First-principles data

1. LiFe₂F₆ (lithium iron fluoride) [P2, no. 3]: r²SCAN+U mass density 3.79 g/cm³, energy above the convex hull of competing phases 23 meV/atom
2. KAl₂F₇ (potassium aluminum fluoride) [P4/mbm, no. 127]: r²SCAN mass density 3.05 g/cm³, energy above the convex hull of competing phases 5 meV/atom, E_coh 5.15 eV per atom
3. intermetallic Zr₃Cd [Pm-3m, no. 221]: r²SCAN+rVV10 cell volume per atom 21.8 Å^3/atom
4. RaNbO3 [P63/mmc]: r²SCAN calculated smallest direct gap 0.23 eV